3R-AgCrO₂ | r2SCAN+U | energy gain of noncollinear order over the lowest collinear state 0.0 meV per magnetic atom | energy lowering due to spin noncollinearity with the structure frozen 0.0 meV per magnetic atom | stabilisation energy of non-coplanar magnetic order with respect to the lowest-energy planar or collinear order 0.0 meV per magnetic atom | energy lowering from the trial's own spin structure to the most stable one found, whether collinear or non-collinear 0.0 meV per magnetic atom | net magnetization per magnetic atom after relaxation of the spin directions 0.00 Bohr magnetons | μ₀M (noncollinearity allowed) 0.00 T
rhombohedral Fe₂MnNi₃O₈ (R3̄m, rhombohedral) | r2SCAN | energy gain of noncollinear order over the lowest collinear state 0.0 meV per magnetic atom | energy lowering due to spin noncollinearity with the structure frozen 0.0 meV per magnetic atom | stabilisation energy of non-coplanar magnetic order with respect to the lowest-energy planar or collinear order 0.0 meV per magnetic atom | energy lowering from the trial's own spin structure to the most stable one found, whether collinear or non-collinear 0.0 meV per magnetic atom | net magnetization per magnetic atom after relaxation of the spin directions 0.17 Bohr magnetons | μ₀M (noncollinearity allowed) 0.08 T
trigonal F₁₈Mn₅Ni₄ (P321, trigonal) | r2SCAN+U | energy gain of noncollinear order over the lowest collinear state 0.0 meV per magnetic atom | energy lowering due to spin noncollinearity with the structure frozen 0.0 meV per magnetic atom | stabilisation energy of non-coplanar magnetic order with respect to the lowest-energy planar or collinear order 0.0 meV per magnetic atom | energy lowering from the trial's own spin structure to the most stable one found, whether collinear or non-collinear 0.0 meV per magnetic atom | net magnetization per magnetic atom after relaxation of the spin directions 1.89 Bohr magnetons | μ₀M (noncollinearity allowed) 0.61 T
Mn3Si (Pm-3m) | r2SCAN | energy gain of noncollinear order over the lowest collinear state 89.3 meV per magnetic atom | energy lowering due to spin noncollinearity with the structure frozen 83.9 meV per magnetic atom | energy lowering from the trial's own spin structure to the most stable one found, whether collinear or non-collinear 89.3 meV per magnetic atom | angle between the closest noncollinear magnetic moments 106 degrees | net magnetization per magnetic atom after relaxation of the spin directions 1.21 Bohr magnetons | μ₀M (noncollinearity allowed) 0.82 T